formula, space group, functional, atomic volume [Å^3/atom]
MgZnHg₂SeTe₃, #25, DFT (PBEsol), 30.9